With r2SCAN with half a core hole, we obtain for an O atom (neighbours Ga at 1.85 Å (which has 4 O), Ga at 1.89 Å (4 O), In at 2.13 Å (5 O); 2.38 Å from the defect) at an O vacancy (charge +2; the missing O was bonded to 1 In and 2 Ga; nearest metals Ga at 1.9 Å, In at 2.2 Å, Ga at 2.3 Å, Ga at 3.2 Å and Ga at 3.3 Å) in amorphous In-Ga-O with In:Ga = 1:5 (spectral broadening 1 eV, measured ZnO peak used as the energy calibration standard) (remark: such values missed their lab check; a learned potential made the glass) an onset of the O K-edge absorption (where the cross-section reaches 0.25 Mb) of 532.45 eV, a centroid of the O K-edge absorption (over 528 to 548 eV) of 538.99 eV, a peak energy of the O K-edge absorption (1st of 2 peaks) of 534.2 eV and a peak energy of the O K-edge absorption (2nd of 2 peaks) of 538.0 eV.
With LAK with a full core hole on r2SCAN geometries, we obtain for an O atom (of a hydroxyl; neighbours Zn at 1.98 Å (which has 4 O), Ga at 2.03 Å (5 O); H at 0.968 Å; 0.97 Å from the defect) at interstitial H (charge +1; as a hydroxyl; nearest metals Zn at 2.3 Å, Ga at 2.4 Å, Zn at 2.8 Å, Ga at 3.0 Å and Ga at 3.1 Å) in amorphous Ga-Zn-O with Ga:Zn = 2:1 (spectral broadening 1 eV, measured ZnO peak used as the energy calibration standard) (remark: such values missed their lab check; a learned potential made the glass) an onset of the O K-edge absorption (where the cross-section reaches 0.25 Mb) of 533.32 eV, a centroid of the O K-edge absorption (over 528 to 548 eV) of 539.54 eV, a peak energy of the O K-edge absorption (1st of 3 peaks) of 535.4 eV, a peak energy of the O K-edge absorption (2nd of 3 peaks) of 540.2 eV and a peak energy of the O K-edge absorption (3rd of 3 peaks) of 545.1 eV.
Calculations on an O atom (neighbours Ga at 1.75 Å (which has 3 O), Ga at 1.90 Å (4 O), Zn at 1.96 Å (4 O); 2.95 Å from the defect) at an O vacancy (charge +2; the missing O was bonded to 2 In and 1 Ga; nearest metals In at 2.4 Å, Ga at 2.5 Å, In at 2.6 Å, Ga at 3.2 Å and In at 3.4 Å) in amorphous InGaZnO4 of low density (5.24 g/cm³) (1 eV broadening, energy scale calibrated to ZnO's measured peak) with r2SCAN with a full core hole (remark: such values missed their lab check; a learned potential made the glass) yield an onset of the O K-edge absorption (where the cross-section reaches 0.25 Mb) of 531.31 eV, a centroid of the O K-edge absorption (over 528 to 548 eV) of 538.70 eV, a peak energy of the O K-edge absorption (1st of 4 peaks) of 531.8 eV, a peak energy of the O K-edge absorption (2nd of 4 peaks) of 533.5 eV, a peak energy of the O K-edge absorption (3rd of 4 peaks) of 535.5 eV and a peak energy of the O K-edge absorption (4th of 4 peaks) of 537.6 eV.
Calculations on an O atom (neighbours Ga at 1.85 Å (which has 4 O), In at 2.22 Å (5 O), In at 2.34 Å (6 O)) in amorphous In-Ga-Zn oxide (In:Ga:Zn = 2:1:3) (defect-free, quenched sample 1, 1 eV broadening, energy scale calibrated to ZnO's measured peak) with LAK with a full core hole on r2SCAN geometries (remark: such values missed their lab check; a learned potential made the glass) yield an onset of the O K-edge absorption (where the cross-section reaches 0.25 Mb) of 531.22 eV, a centroid of the O K-edge absorption (over 528 to 548 eV) of 538.16 eV, a peak energy of the O K-edge absorption (1st of 4 peaks) of 532.7 eV, a peak energy of the O K-edge absorption (2nd of 4 peaks) of 537.2 eV, a peak energy of the O K-edge absorption (3rd of 4 peaks) of 538.7 eV and a peak energy of the O K-edge absorption (4th of 4 peaks) of 544.5 eV.
Calculations on an O atom (neighbours Ga at 1.88 Å (which has 5 O), Ga at 1.88 Å (4 O), Ga at 1.97 Å (5 O)) in amorphous Ga-Zn-O with Ga:Zn = 5:1 (defect-free, melt-quenched sample 1, broadened by 1 eV, energy scale aligned to the experimental peak of ZnO) with r2SCAN with half a core hole (remark: such values missed their lab check; a learned potential made the glass) yield an onset of the O K-edge absorption (where the cross-section reaches 0.25 Mb) of 533.04 eV, a centroid of the O K-edge absorption (over 528 to 548 eV) of 539.15 eV, a peak energy of the O K-edge absorption (1st of 3 peaks) of 535.1 eV, a peak energy of the O K-edge absorption (2nd of 3 peaks) of 536.7 eV and a peak energy of the O K-edge absorption (3rd of 3 peaks) of 542.1 eV.
Calculations on an O atom (neighbours Zn at 2.06 Å (which has 4 O), In at 2.16 Å (5 O), In at 2.20 Å (6 O), In at 2.22 Å (6 O)) in a-InGaZnO (In:Ga:Zn = 2:1:1) (defect-free, melt-quenched sample 7, broadened by 1 eV, energy scale aligned to the experimental peak of ZnO) with r2SCAN with half a core hole (remark: such values missed their lab check; a learned potential made the glass) yield an onset of the O K-edge absorption (where the cross-section reaches 0.25 Mb) of 531.07 eV, a centroid of the O K-edge absorption (over 528 to 548 eV) of 538.34 eV, a peak energy of the O K-edge absorption (1st of 3 peaks) of 533.6 eV, a peak energy of the O K-edge absorption (2nd of 3 peaks) of 535.6 eV and a peak energy of the O K-edge absorption (3rd of 3 peaks) of 538.9 eV.
With r2SCAN with a full core hole, we obtain for an O atom (neighbours Zn at 1.91 Å (which has 4 O), Zn at 1.93 Å (4 O), Zn at 2.01 Å (4 O), Ga at 2.23 Å (5 O)) in a-InGaZnO (In:Ga:Zn = 1:3:2) (defect-free, melt-quenched sample 5, broadened by 1 eV, energy scale aligned to the experimental peak of ZnO) (remark: such values missed their lab check; a learned potential made the glass) an onset of the O K-edge absorption (where the cross-section reaches 0.25 Mb) of 531.92 eV, a centroid of the O K-edge absorption (over 528 to 548 eV) of 538.81 eV, a peak energy of the O K-edge absorption (1st of 2 peaks) of 534.4 eV and a peak energy of the O K-edge absorption (2nd of 2 peaks) of 540.3 eV.
Calculations on an O atom (neighbours Ga at 1.89 Å (which has 5 O), In at 2.06 Å (5 O), In at 2.13 Å (5 O)) in amorphous In-Ga-O with In:Ga = 1:2 (defect-free, melt-quenched sample 5, broadened by 1 eV, energy scale aligned to the experimental peak of ZnO) with r2SCAN with a full core hole (remark: such values missed their lab check; a learned potential made the glass) yield an onset of the O K-edge absorption (where the cross-section reaches 0.25 Mb) of 531.96 eV, a centroid of the O K-edge absorption (over 528 to 548 eV) of 538.37 eV, a peak energy of the O K-edge absorption (1st of 3 peaks) of 534.6 eV, a peak energy of the O K-edge absorption (2nd of 3 peaks) of 536.0 eV and a peak energy of the O K-edge absorption (3rd of 3 peaks) of 538.9 eV.
Calculations on an O atom (neighbours Ga at 1.85 Å (which has 4 O), Ga at 1.88 Å (4 O), Ga at 2.00 Å (5 O)) in a-InGaZnO (In:Ga:Zn = 2:3:1) (defect-free, melt-quenched sample 6, broadened by 1 eV, energy scale aligned to the experimental peak of ZnO) with LAK with a full core hole on r2SCAN geometries (remark: such values missed their lab check; a learned potential made the glass) yield an onset of the O K-edge absorption (where the cross-section reaches 0.25 Mb) of 532.54 eV, a centroid of the O K-edge absorption (over 528 to 548 eV) of 538.51 eV, a peak energy of the O K-edge absorption (1st of 2 peaks) of 535.3 eV and a peak energy of the O K-edge absorption (2nd of 2 peaks) of 537.6 eV.
Calculations on an O atom (neighbours In at 2.13 Å (which has 5 O), In at 2.16 Å (6 O), In at 2.18 Å (6 O)) in amorphous In-Zn-O with In:Zn = 2:1 (defect-free, melt-quenched sample 3, broadened by 1 eV, energy scale aligned to the experimental peak of ZnO) with r2SCAN with a full core hole (remark: such values missed their lab check; a learned potential made the glass) yield an onset of the O K-edge absorption (where the cross-section reaches 0.25 Mb) of 531.13 eV, a centroid of the O K-edge absorption (over 528 to 548 eV) of 537.91 eV, a peak energy of the O K-edge absorption (1st of 4 peaks) of 532.6 eV, a peak energy of the O K-edge absorption (2nd of 4 peaks) of 536.5 eV, a peak energy of the O K-edge absorption (3rd of 4 peaks) of 538.1 eV and a peak energy of the O K-edge absorption (4th of 4 peaks) of 544.9 eV.
Calculations on the O atom (of those within 4 Å) whose 1s level changes most at an O vacancy (charge +2) in amorphous Ga-Zn-O with Ga:Zn = 1:1 with r2SCAN with half a core hole (remark: such values missed their lab check; a learned potential made the glass; most sites include a lasting rearrangement of the glass) yield an onset of the O K-edge absorption (where the cross-section reaches 0.25 Mb, with 1 eV broadening, calibrated to ZnO's measured peak, mean over the 5 sites where it's bonded to 3 Ga) of 532.60 eV, an onset of the O K-edge absorption (where the cross-section reaches 0.25 Mb, with 1 eV broadening, calibrated to ZnO's measured peak, mean over the 5 sites where it's bonded to 3 Ga and 1 Zn) of 533.23 eV, an onset of the O K-edge absorption (where the cross-section reaches 0.25 Mb, with 1 eV broadening, calibrated to ZnO's measured peak, mean over the 7 sites where it's bonded to 1 Ga and 2 Zn) of 531.99 eV, a centroid of the O K-edge absorption (over 528 to 548 eV, with 1 eV broadening, calibrated to ZnO's measured peak, mean over 36 sites) of 539.02 eV, a centroid of the O K-edge absorption (over 528 to 548 eV, with 1 eV broadening, calibrated to ZnO's measured peak, lowest of 36 sites) of 538.70 eV and a centroid of the O K-edge absorption (over 528 to 548 eV, with 1 eV broadening, calibrated to ZnO's measured peak, highest of 36 sites) of 539.46 eV.
Calculations on an O atom (neighbours In at 2.08 Å (which has 3 O), In at 2.12 Å (5 O), In at 2.26 Å (5 O), In at 2.52 Å (6 O); 2.87 Å from the defect) at an O vacancy (charge 0; the missing O was bonded to 4 In; nearest metals In at 1.4 Å, In at 2.1 Å, In at 2.2 Å, In at 2.5 Å and In at 3.8 Å) in a-InGaZnO (In:Ga:Zn = 10:1:1) (spectral broadening 1 eV, measured ZnO peak used as the energy calibration standard) with r2SCAN with half a core hole (remark: such values missed their lab check; a learned potential made the glass; it may ionize in a larger cell) yield an onset of the O K-edge absorption (where the cross-section reaches 0.25 Mb) of 530.86 eV, a centroid of the O K-edge absorption (over 528 to 548 eV) of 538.03 eV, a peak energy of the O K-edge absorption (1st of 3 peaks) of 532.8 eV, a peak energy of the O K-edge absorption (2nd of 3 peaks) of 535.7 eV and a peak energy of the O K-edge absorption (3rd of 3 peaks) of 538.6 eV.
With r2SCAN with half a core hole, we obtain for an O atom (neighbours Ga at 1.90 Å (which has 5 O), Ga at 1.90 Å (5 O), Ga at 1.95 Å (6 O)) in am-Ga2O3 (defect-free, melt-quenched sample 8, broadened by 1 eV, energy scale aligned to the experimental peak of ZnO) (remark: such values missed their lab check; a learned potential made the glass) an onset of the O K-edge absorption (where the cross-section reaches 0.25 Mb) of 532.47 eV, a centroid of the O K-edge absorption (over 528 to 548 eV) of 539.65 eV, a peak energy of the O K-edge absorption (1st of 3 peaks) of 534.7 eV, a peak energy of the O K-edge absorption (2nd of 3 peaks) of 541.7 eV and a peak energy of the O K-edge absorption (3rd of 3 peaks) of 544.6 eV.
Calculations on an O atom (neighbours Zn at 1.88 Å (which has 4 O), In at 2.10 Å (5 O), In at 2.13 Å (5 O)) in amorphous In-Zn-O with In:Zn = 1:2 (defect-free, melt-quenched sample 4, broadened by 1 eV, energy scale aligned to the experimental peak of ZnO) with r2SCAN with half a core hole (remark: such values missed their lab check; a learned potential made the glass) yield an onset of the O K-edge absorption (where the cross-section reaches 0.25 Mb) of 531.42 eV, a centroid of the O K-edge absorption (over 528 to 548 eV) of 538.28 eV, a peak energy of the O K-edge absorption (1st of 3 peaks) of 533.3 eV, a peak energy of the O K-edge absorption (2nd of 3 peaks) of 535.1 eV and a peak energy of the O K-edge absorption (3rd of 3 peaks) of 538.7 eV.
Calculations on an O atom (neighbours Ga at 1.88 Å (which has 4 O), In at 2.09 Å (6 O), In at 2.28 Å (5 O)) in a-InGaZnO (In:Ga:Zn = 3:2:1) (defect-free, melt-quenched sample 5, broadened by 1 eV, energy scale aligned to the experimental peak of ZnO) with r2SCAN with half a core hole (remark: such values missed their lab check; a learned potential made the glass) yield an onset of the O K-edge absorption (where the cross-section reaches 0.25 Mb) of 531.49 eV, a centroid of the O K-edge absorption (over 528 to 548 eV) of 538.23 eV, a peak energy of the O K-edge absorption (1st of 3 peaks) of 534.2 eV, a peak energy of the O K-edge absorption (2nd of 3 peaks) of 537.8 eV and a peak energy of the O K-edge absorption (3rd of 3 peaks) of 544.2 eV.
With r2SCAN with a full core hole, we obtain for an O atom (of a hydroxyl; neighbours In at 2.14 Å (which has 5 O), In at 2.28 Å (5 O), In at 2.34 Å (6 O); H at 1.027 Å; 1.03 Å from the defect) at interstitial H (charge +1; as a hydroxyl; nearest metals In at 2.6 Å, In at 2.7 Å, In at 2.7 Å, In at 2.9 Å and In at 2.9 Å) in am-In2O3 (spectral broadening 1 eV, measured ZnO peak used as the energy calibration standard) (remark: such values missed their lab check; a learned potential made the glass) an onset of the O K-edge absorption (where the cross-section reaches 0.25 Mb) of 533.09 eV, a centroid of the O K-edge absorption (over 528 to 548 eV) of 539.33 eV, a peak energy of the O K-edge absorption (1st of 2 peaks) of 534.7 eV and a peak energy of the O K-edge absorption (2nd of 2 peaks) of 539.6 eV.
With r2SCAN with half a core hole, we obtain for an O atom (neighbours Zn at 1.88 Å (which has 4 O), Zn at 1.90 Å (4 O), Zn at 1.94 Å (4 O)) in amorphous In-Zn-O with In:Zn = 1:5 (defect-free, melt-quenched sample 6, broadened by 1 eV, energy scale aligned to the experimental peak of ZnO) (remark: such values missed their lab check; a learned potential made the glass) an onset of the O K-edge absorption (where the cross-section reaches 0.25 Mb) of 531.33 eV, a centroid of the O K-edge absorption (over 528 to 548 eV) of 538.63 eV, a peak energy of the O K-edge absorption (1st of 2 peaks) of 535.4 eV and a peak energy of the O K-edge absorption (2nd of 2 peaks) of 539.9 eV.
With LAK with a full core hole on r2SCAN geometries, we obtain for an O atom (neighbours Zn at 1.95 Å (which has 4 O), Zn at 1.95 Å (4 O), Zn at 1.96 Å (4 O), Zn at 2.05 Å (4 O)) in amorphous Ga-Zn oxide (Ga:Zn = 1:5) (defect-free, quenched sample 4, 1 eV broadening, energy scale calibrated to ZnO's measured peak) (remark: such values missed their lab check; a learned potential made the glass) an onset of the O K-edge absorption (where the cross-section reaches 0.25 Mb) of 532.32 eV, a centroid of the O K-edge absorption (over 528 to 548 eV) of 538.42 eV, a peak energy of the O K-edge absorption (1st of 2 peaks) of 536.1 eV and a peak energy of the O K-edge absorption (2nd of 2 peaks) of 538.2 eV.
Calculations on an O atom (neighbours In at 2.12 Å (which has 5 O), In at 2.18 Å (5 O), In at 2.18 Å (6 O), In at 2.24 Å (6 O)) in amorphous In-Zn oxide (In:Zn = 5:1) (defect-free, quenched sample 5, 1 eV broadening, energy scale calibrated to ZnO's measured peak) with r2SCAN with half a core hole (remark: such values missed their lab check; a learned potential made the glass) yield an onset of the O K-edge absorption (where the cross-section reaches 0.25 Mb) of 531.35 eV, a centroid of the O K-edge absorption (over 528 to 548 eV) of 538.55 eV, a peak energy of the O K-edge absorption (1st of 3 peaks) of 533.4 eV, a peak energy of the O K-edge absorption (2nd of 3 peaks) of 537.8 eV and a peak energy of the O K-edge absorption (3rd of 3 peaks) of 540.4 eV.
Calculations on an O atom (of a hydroxyl; neighbours Zn at 2.04 Å (which has 4 O), Zn at 2.07 Å (4 O), In at 2.31 Å (6 O); H at 1.005 Å; 1.01 Å from the defect) at interstitial H (charge +1; as a hydroxyl; nearest metals Zn at 2.2 Å, Zn at 2.5 Å, In at 2.7 Å, In at 2.8 Å and Zn at 2.8 Å) in amorphous In-Zn oxide (In:Zn = 1:3) (1 eV broadening, energy scale calibrated to ZnO's measured peak) with r2SCAN with a full core hole (remark: such values missed their lab check; a learned potential made the glass) yield an onset of the O K-edge absorption (where the cross-section reaches 0.25 Mb) of 533.19 eV, a centroid of the O K-edge absorption (over 528 to 548 eV) of 539.34 eV and a peak energy of the O K-edge absorption (the only peak) of 539.2 eV.
Calculations on an O atom (neighbours Ga at 1.85 Å (which has 4 O), Ga at 1.87 Å (4 O), In at 2.12 Å (5 O); 2.42 Å from the defect) at an O vacancy (charge +2; the missing O was bonded to 2 In and 1 Ga; nearest metals Ga at 2.1 Å, In at 2.2 Å, In at 2.3 Å, In at 3.2 Å and Zn at 3.3 Å) in amorphous In-Ga-Zn oxide (In:Ga:Zn = 3:1:1) (1 eV broadening, energy scale calibrated to ZnO's measured peak) with r2SCAN with a full core hole (remark: such values missed their lab check; a learned potential made the glass; includes a lasting rearrangement of the glass) yield an onset of the O K-edge absorption (where the cross-section reaches 0.25 Mb) of 532.43 eV, a centroid of the O K-edge absorption (over 528 to 548 eV) of 538.52 eV and a peak energy of the O K-edge absorption (the only peak) of 535.4 eV.
Calculations on an O atom (neighbours Ga at 1.87 Å (which has 4 O), In at 2.22 Å (6 O), In at 2.23 Å (5 O), In at 2.45 Å (6 O)) in amorphous In-Ga-O with In:Ga = 1:1 (defect-free, melt-quenched sample 5, broadened by 1 eV, energy scale aligned to the experimental peak of ZnO) with LAK with a full core hole on r2SCAN geometries (remark: such values missed their lab check; a learned potential made the glass) yield an onset of the O K-edge absorption (where the cross-section reaches 0.25 Mb) of 531.94 eV, a centroid of the O K-edge absorption (over 528 to 548 eV) of 538.49 eV, a peak energy of the O K-edge absorption (1st of 4 peaks) of 533.6 eV, a peak energy of the O K-edge absorption (2nd of 4 peaks) of 535.8 eV, a peak energy of the O K-edge absorption (3rd of 4 peaks) of 537.7 eV and a peak energy of the O K-edge absorption (4th of 4 peaks) of 547.4 eV.
Calculations on the mean spectrum of 8 random O atoms in a-InGaZnO (In:Ga:Zn = 2:2:1) (defect-free, melt-quenched sample 5, broadened by 1 eV, energy scale aligned to the experimental peak of ZnO) with LAK with a full core hole on r2SCAN geometries (remark: such values missed their lab check; a learned potential made the glass) yield an onset of the O K-edge absorption (where the cross-section reaches 0.25 Mb) of 531.98 eV, a centroid of the O K-edge absorption (over 528 to 548 eV) of 538.40 eV and a peak energy of the O K-edge absorption (the only peak) of 534.5 eV.
Calculations on an O atom (neighbours Ga at 1.81 Å (which has 4 O), Ga at 1.92 Å (6 O), Ga at 1.94 Å (5 O)) in a-InGaZnO (In:Ga:Zn = 1:4:1) (defect-free, melt-quenched sample 4, broadened by 1 eV, energy scale aligned to the experimental peak of ZnO) with r2SCAN with a full core hole (remark: such values missed their lab check; a learned potential made the glass) yield an onset of the O K-edge absorption (where the cross-section reaches 0.25 Mb) of 532.89 eV, a centroid of the O K-edge absorption (over 528 to 548 eV) of 539.03 eV, a peak energy of the O K-edge absorption (1st of 3 peaks) of 534.9 eV, a peak energy of the O K-edge absorption (2nd of 3 peaks) of 537.5 eV and a peak energy of the O K-edge absorption (3rd of 3 peaks) of 541.7 eV.